the reaction CF3COOH(g) + e⁻ → CF2C(O)OH⁻(g) + F(g) (parent molecule: trifluoroacetic acid) was studied in ωB97M-V//ωB97X-D3(BJ) (remark: not checked against measurements), where its reaction threshold energy from thermochemistry at 0 K equals 3.30 eV.
Within ωB97M-V//ωB97X-D3(BJ), dissociative ionization of gaseous SnF4(C2H4) into SnF3(C2H4) + F⁺ + 2 e⁻ by electron impact (remark: not checked against measurements) is found to have a reaction threshold energy from thermochemistry at 0 K of 22.03 eV.
Within B2GP-PLYP-D3(BJ)//ωB97X-D3(BJ), the gas-phase dissociative electron attachment e⁻ + SnCl2(OMe) → SnCl(OMe) + Cl⁻ (remark: not checked against measurements) is found to have a reaction threshold energy from thermochemistry at 0 K of -1.83 eV.
Within B2GP-PLYP-D3(BJ)//ωB97X-D3(BJ), the gas-phase dissociative ionization e⁻ + RhH(PF3)2 → RhH(PF3) + PF3⁺ + 2 e⁻ (remark: not checked against measurements) is found to have a reaction threshold energy from thermochemistry at 0 K of 12.87 eV.
the polar dissociation of an isolated RuS2 molecule to RuS⁺ and S⁻ by electron impact was studied in CCSD(T)//ωB97X-D3(BJ) (remark: not checked against measurements; some of this molecule's thresholds have a large triples correction; a ground state's spin is unsure), where its reaction threshold energy from thermochemistry at 0 K equals 10.11 eV.
the gas-phase dissociative ionization e⁻ + CF3CF2CHF2 → CF3CF2CHF + F⁺ + 2 e⁻ (parent molecule: 1,1,1,2,2,3,3-heptafluoropropane) was studied in B2GP-PLYP-D3(BJ)//ωB97X-D3(BJ) (remark: this method's mean absolute error is over its lab check's limit), where its reaction threshold energy from thermochemistry at 0 K equals 22.25 eV.
the gas-phase ion-pair formation e⁻ + RuOBr3 → RuOBr2⁺ + Br⁻ + e⁻ was studied in PBE0-D3(BJ)//ωB97X-D3(BJ) (remark: not checked against measurements), where its reaction threshold energy from thermochemistry at 0 K equals 8.10 eV.
Within PBE0-D3(BJ)//ωB97X-D3(BJ), Mo(CO)4(PH3)⁻ formation from gaseous Mo(CO)5(PH3) by electron-induced dipolar dissociation with loss of CO⁺ (remark: not checked against measurements) is found to have a reaction threshold energy from thermochemistry at 0 K of 14.15 eV.
Within PBE0-D3(BJ)//ωB97X-D3(BJ), the gas-phase dissociative ionization e⁻ + MoCpCl(CO) → MoCp(CO)⁺ + Cl + 2 e⁻ (remark: not checked against measurements) is found to have a reaction threshold energy from thermochemistry at 0 K of 10.90 eV.
Within r2SCAN-D4//ωB97X-D3(BJ), the gas-phase dissociative ionization e⁻ + Hf(NH2)(NMe2)3 → Hf(NH2)(NMe2)2 + NMe2⁺ + 2 e⁻ (remark: not checked against measurements; a ground state's spin is unsure; the ion is taken intact, though it has a lower isomer) is found to have a reaction threshold energy from thermochemistry at 0 K of 12.41 eV.
Within CCSD(T)//ωB97X-D3(BJ), dissociative ionization of gaseous ZrCl2Br2 into ZrClBr2 + Cl⁺ + 2 e⁻ by electron impact (remark: not checked against measurements) is found to have a reaction threshold energy from thermochemistry at 0 K of 17.77 eV.
Within B2GP-PLYP-D3(BJ)//ωB97X-D3(BJ), the gas-phase dissociative electron attachment e⁻ + RuCpMe → RuCp + CH3⁻ (remark: not checked against measurements) is found to have a reaction threshold energy from thermochemistry at 0 K of 3.01 eV.
electron-impact cracking of ReO2 gas to ReO⁺ + O + 2e⁻ was studied in r2SCAN-D4//ωB97X-D3(BJ) (remark: not checked against measurements; a ground state's spin is unsure), where its reaction threshold energy from thermochemistry at 0 K equals 15.51 eV.
the gas-phase dissociative ionization e⁻ + Mo(iPrCp)2 → Mo(iPrCp)⁺ (rearranged) + iPrCp + 2 e⁻ was studied in ωB97M-V//ωB97X-D3(BJ) (remark: not checked against measurements), where its reaction threshold energy from thermochemistry at 0 K equals 11.02 eV.
the gas-phase dissociative electron attachment e⁻ + GeMe3 → GeMe2⁻ + CH3 was studied in B2GP-PLYP-D3(BJ)//ωB97X-D3(BJ) (remark: not checked against measurements), where its reaction threshold energy from thermochemistry at 0 K equals 1.55 eV.
the gas-phase dissociative electron attachment e⁻ + SiCl(NH2)3 → Si(NH2)3 + Cl⁻ was studied in CCSD(T)//ωB97X-D3(BJ) (remark: not checked against measurements), where its reaction threshold energy from thermochemistry at 0 K equals 1.60 eV.
the gas-phase dissociative ionization e⁻ + CdMe2 → CdMe + CH3⁺ + 2 e⁻ was studied in r2SCAN-D4//ωB97X-D3(BJ) (remark: not checked against measurements), where its reaction threshold energy from thermochemistry at 0 K equals 12.58 eV.
Within ωB97M-V//ωB97X-D3(BJ), the gas-phase dissociative ionization e⁻ + SiCl2(py) → SiCl2⁺ + pyridine + 2 e⁻ (py: pyridine) (remark: not checked against measurements) is found to have a reaction threshold energy from thermochemistry at 0 K of 10.62 eV.
the gas-phase dissociative electron attachment e⁻ + C5F12 → CF3CF2CFCF2CF3 + F⁻ (parent molecule: perfluoropentane) was studied in ωB97M-V//ωB97X-D3(BJ) (remark: not checked against measurements), where its reaction threshold energy from thermochemistry at 0 K equals 1.50 eV.
Within ωB97M-V//ωB97X-D3(BJ), the gas-phase dissociative ionization e⁻ + Rh(allyl)(CO)3 → Rh(CO)3⁺ + allyl + 2 e⁻ (remark: not checked against measurements) is found to have a reaction threshold energy from thermochemistry at 0 K of 9.58 eV.
the gas-phase dissociative ionization e⁻ + Ru(PhEt)(chd) → Ru(PhEt)⁺ + chd + 2 e⁻ (PhEt: ethylbenzene, chd: 1,3-cyclohexadiene) was studied in B2GP-PLYP-D3(BJ)//ωB97X-D3(BJ) (remark: not checked against measurements), where its reaction threshold energy from thermochemistry at 0 K equals 10.27 eV.
Within B2GP-PLYP-D3(BJ)//ωB97X-D3(BJ), the gas-phase dissociative electron attachment e⁻ + AsMe2(SMe) → AsMe(SMe)⁻ + CH3 (remark: not checked against measurements) is found to have a reaction threshold energy from thermochemistry at 0 K of 1.40 eV.
the gas-phase dissociative electron attachment e⁻ + SiF3(OAc) → SiF2(OAc) + F⁻ was studied in B2GP-PLYP-D3(BJ)//ωB97X-D3(BJ) (remark: not checked against measurements), where its reaction threshold energy from thermochemistry at 0 K equals 3.58 eV.
the gas-phase DEA reaction e⁻ + TeF → Te + F⁻ was studied in r2SCAN-D4//ωB97X-D3(BJ) (remark: not checked against measurements), where its reaction threshold energy from thermochemistry at 0 K equals 0.24 eV.
Within CCSD(T)//ωB97X-D3(BJ), the loss of O⁻ from ZrOF on gas-phase electron attachment to leave neutral ZrF (remark: not checked against measurements; a ground state's spin is unsure) is found to have a reaction threshold energy from thermochemistry at 0 K of 6.26 eV.
electron ionization of gaseous AlBr3(CO) with neutral loss of AlBr3 to leave CO⁺ and 2 free electrons was studied in PBE0-D3(BJ)//ωB97X-D3(BJ) (remark: not checked against measurements), where its reaction threshold energy from thermochemistry at 0 K equals 14.52 eV.
Within CCSD(T)//ωB97X-D3(BJ), the gas-phase ion-pair formation e⁻ + Fe(C4H6) → Fe⁻ + 1,3-C4H6⁺ + e⁻ (ligand: butadiene) (remark: not checked against measurements) is found to have a reaction threshold energy from thermochemistry at 0 K of 10.03 eV.
the gas-phase dissociative electron attachment e⁻ + Mo(O)MeCl → Mo(O)Me + Cl⁻ was studied in B2GP-PLYP-D3(BJ)//ωB97X-D3(BJ) (remark: not checked against measurements), where its reaction threshold energy from thermochemistry at 0 K equals 1.20 eV.
Within PBE0-D3(BJ)//ωB97X-D3(BJ), the gas-phase dissociative electron attachment e⁻ + BMe2(OMe) → BMe2⁻ + OCH3 (remark: not checked against measurements) is found to have a reaction threshold energy from thermochemistry at 0 K of 5.70 eV.
Within PBE0-D3(BJ)//ωB97X-D3(BJ), the gas-phase ion-pair process e⁻ + ZnF(OH) → ZnF⁺ + OH⁻ + e⁻ (remark: not checked against measurements) is found to have a reaction threshold energy from thermochemistry at 0 K of 11.89 eV.
Within PBE0-D3(BJ)//ωB97X-D3(BJ), the gas-phase dissociative electron attachment e⁻ + dmbd → CH3C(CH2)C(CH2)2⁻ + H (parent molecule: 2,3-dimethyl-1,3-butadiene) (remark: not checked against measurements) is found to have a reaction threshold energy from thermochemistry at 0 K of 3.12 eV.
Within B2GP-PLYP-D3(BJ)//ωB97X-D3(BJ), the gas-phase dissociative ionization e⁻ + BH2(PH3) → BH(PH3)⁺ + H + 2 e⁻ (remark: not checked against measurements) is found to have a reaction threshold energy from thermochemistry at 0 K of 11.05 eV.